Calculated properties

r²SCAN run on Zr2N (space group P4_2/mnm, no. 136) finished: spin polarisation of the current, negative for the minority spin = 0.0 %